Calculated properties

[r2SCAN+rVV10] polar Pca2₁ phase of HfO2 with 6.25 cat.% Sc and compensating vacancies on 1.56% of O sites, (111) film at +3% biaxial strain, one quasi-random Hf30Sc2O63 cell, single domain, axis 1 the long one and 3 along the polarization as counted from fluorite (remark: not checked against measurements; functionals disagree widely): piezoelectric tensor component e33 = -1.87 C m⁻²
[PBEsol] w-GaN with 18.8% Si and 6.25% compensating vacancies on the cation sublattice, stress-free, one quasi-random Ga36Si9N48 cell, single domain (remark: not checked against measurements): piezoelectric tensor component e33 = 0.80 C m⁻², piezoelectric tensor component e31 = -0.43 C m⁻², piezoelectric tensor component e15 = -0.29 C m⁻², effective piezoelectric stress coefficient e31,f of a clamped film = -0.63 C m⁻²
[HSE06] HfO2:(La,Nb) in the polar Pca2₁ phase, on 6.25% and 6.25% of cation sites respectively, stress-free, one quasi-random Hf28La2Nb2O64 cell, single domain, axis 1 the long one and 3 along the polarization as counted from fluorite (remark: not checked against measurements): piezoelectric tensor component e33 = -1.50 C m⁻², piezoelectric tensor component e31 = -2.40 C m⁻², piezoelectric tensor component e32 = -1.54 C m⁻², piezoelectric tensor component e15 = -0.38 C m⁻², piezoelectric tensor component e24 = 0.57 C m⁻²
[r²SCAN] wurtzite ZnO co-doped with Li (25% of cation sites) and Al (25% of cation sites), stress-free, one quasi-random Zn24Li12Al12O48 cell, single domain (remark: not checked against measurements): piezoelectric tensor component e33 = 1.27 C m⁻², piezoelectric tensor component e31 = -0.49 C m⁻², piezoelectric tensor component e15 = -0.47 C m⁻², effective piezoelectric stress coefficient e31,f of a clamped film = -1.04 C m⁻²
[PBEsol] polar orthorhombic (Pca21) ZrO2 with Ga on 6.25% of the cation sites and compensating vacancies on 1.56% of the O sites, (001) film at 0% biaxial strain, one quasi-random Zr30Ga2O63 cell, single domain, axis 1 the long one and 3 along the polarization as counted from fluorite (remark: not checked against measurements): piezoelectric tensor component e33 = -1.20 C m⁻², piezoelectric tensor component e31 = -1.06 C m⁻², piezoelectric tensor component e32 = -1.81 C m⁻², piezoelectric tensor component e15 = -0.20 C m⁻², piezoelectric tensor component e24 = 1.02 C m⁻²
[LDA] In-doped wurtzite AlN with In on 8.33% of cation sites, filling adjacent (0001) planes one after another, stress-free, Al44In4N48 cell, single domain (remark: not checked against measurements): piezoelectric tensor component e33 = 1.54 C m⁻², piezoelectric tensor component e31 = -0.64 C m⁻², piezoelectric tensor component e15 = -0.39 C m⁻², effective piezoelectric stress coefficient e31,f of a clamped film = -1.11 C m⁻²
[PBEsol] wurtzite AlN with Ca on 8.33% of the cation sites and Ti on 8.33% of the cation sites, (0001) film at 0% biaxial strain, one quasi-random Al40Ca4Ti4N48 cell, single domain (remark: not checked against measurements): piezoelectric tensor component e33 = 1.78 C m⁻², piezoelectric tensor component e31 = -0.59 C m⁻², piezoelectric tensor component e15 = -0.34 C m⁻², effective piezoelectric stress coefficient e31,f of a clamped film = -1.35 C m⁻²
[HSE06] ZrO2:(Sr,Ta) in the polar Pca2₁ phase, on 3.12% and 6.25% of cation sites respectively, stress-free, one quasi-random Zr29Ta2SrO64 cell, single domain, axis 1 the long one and 3 along the polarization as counted from fluorite (remark: not checked against measurements): piezoelectric tensor component e33 = -1.44 C m⁻², piezoelectric tensor component e31 = -2.27 C m⁻², piezoelectric tensor component e32 = -1.80 C m⁻², piezoelectric tensor component e15 = -0.32 C m⁻², piezoelectric tensor component e24 = 0.70 C m⁻²
[LDA] polar Pca2₁ phase of Hf0.5Zr0.5O2 with 6.25 cat.% Sc and compensating vacancies on 1.56% of O sites, (001) film at +2% biaxial strain, one quasi-random Hf15Zr15Sc2O63 cell, single domain, axis 1 the long one and 3 along the polarization as counted from fluorite (remark: not checked against measurements): piezoelectric tensor component e33 = -1.97 C m⁻², piezoelectric tensor component e31 = -1.94 C m⁻², piezoelectric tensor component e32 = -1.59 C m⁻², piezoelectric tensor component e15 = -0.38 C m⁻², piezoelectric tensor component e24 = 0.57 C m⁻²
[HSE06] polar orthorhombic (Pca21) HfO2 with Sn on 6.25% of the cation sites and uncompensated vacancies on 3.12% of the O sites, stress-free, one quasi-random Hf30Sn2O62 cell, single domain, axis 1 the long one and 3 along the polarization as counted from fluorite (remark: not checked against measurements): piezoelectric tensor component e33 = -1.16 C m⁻², piezoelectric tensor component e31 = -1.97 C m⁻², piezoelectric tensor component e32 = -1.55 C m⁻², piezoelectric tensor component e15 = -0.42 C m⁻², piezoelectric tensor component e24 = 0.45 C m⁻²
[r2SCAN+rVV10] Zn-doped wurtzite GaN with 12.5% cation substitution and compensating N vacancies on 4.17% of N sites, stress-free, one quasi-random Ga42Zn6N46 cell, single domain (remark: not checked against measurements): piezoelectric tensor component e33 = 0.80 C m⁻², piezoelectric tensor component e31 = -0.45 C m⁻², piezoelectric tensor component e15 = -0.31 C m⁻², effective piezoelectric stress coefficient e31,f of a clamped film = -0.66 C m⁻²
[PBEsol] Pca2_1 HfO2:(Gd,Si) with 12.5% Gd and 6.25% Si on the cation sublattice and 3.12% charge-compensating V_O on the O sublattice, stress-free, one quasi-random Hf26Gd4Si2O62 cell, single domain, axis 1 the long one and 3 along the polarization as counted from fluorite (remark: not checked against measurements; the polar phase is strongly distorted; functionals disagree widely): piezoelectric tensor component e33 = -7.16 C m⁻²
[PBEsol] wurtzite AlN co-doped with Ca (8.33% of cation sites) and Si (8.33% of cation sites), (0001) film at -3% biaxial strain, one quasi-random Al40Ca4Si4N48 cell, single domain (remark: not checked against measurements): piezoelectric tensor component e33 = 1.01 C m⁻², piezoelectric tensor component e31 = -0.69 C m⁻², piezoelectric tensor component e15 = -0.64 C m⁻², effective piezoelectric stress coefficient e31,f of a clamped film = -0.99 C m⁻²
[r2SCAN+rVV10] wurtzite GaN co-doped with Ca (4.17% of cation sites) and Nb (2.08% of cation sites), stress-free, one quasi-random Ga45Ca2NbN48 cell, single domain (remark: not checked against measurements): piezoelectric tensor component e33 = 0.87 C m⁻², piezoelectric tensor component e31 = -0.43 C m⁻², piezoelectric tensor component e15 = -0.31 C m⁻², effective piezoelectric stress coefficient e31,f of a clamped film = -0.69 C m⁻²
[r²SCAN] polar Pca2₁ phase of HfO2 with 12.5 cat.% La and compensating vacancies on 3.12% of O sites, (001) film at 0% biaxial strain, one quasi-random Hf28La4O62 cell, single domain, axis 1 the long one and 3 along the polarization as counted from fluorite (remark: not checked against measurements): piezoelectric tensor component e33 = -0.64 C m⁻², piezoelectric tensor component e31 = -1.36 C m⁻², piezoelectric tensor component e32 = -1.33 C m⁻², piezoelectric tensor component e15 = -0.16 C m⁻², piezoelectric tensor component e24 = 0.47 C m⁻²
[PBEsol] wurtzite ZnO containing 66.7 at.% magnesium relative to total cations, (0001) film at -2% biaxial strain, one quasi-random Mg32Zn16O48 cell, single domain (remark: not checked against measurements): piezoelectric tensor component e33 = 1.25 C m⁻², piezoelectric tensor component e31 = -0.71 C m⁻², piezoelectric tensor component e15 = -0.54 C m⁻², effective piezoelectric stress coefficient e31,f of a clamped film = -1.31 C m⁻²